DFT results

Compound  Case  Functional  Largest angle subtended at Si by Cl and P [°]
gaseous SiCl4(PMe3)  name: tetrachloro(trimethylphosphine)silicon  ωB97X-D3(BJ)  180